Computed values

Within r2SCAN, VAl intermetallic (Cmmm, No. 65) is found to have a shear modulus μ of 82 GPa and an elastic modulus (E) of 198 GPa.

NaBeAs (P63/mmc) was studied in r2SCAN+rVV10, where its shear modulus μ equals 39 GPa and its elastic modulus (E) equals 92 GPa.

ZnInAsTe (R3m) was studied in r2SCAN+rVV10, where its shear modulus μ equals 26 GPa and its elastic modulus (E) equals 67 GPa.

Within r2SCAN+rVV10, Mg<sub>3</sub>Al<sub>2</sub>Se<sub>6</sub> (magnesium aluminum selenide) (R-3m, No. 166) is found to have a shear modulus μ of 24 GPa and an elastic modulus (E) of 61 GPa.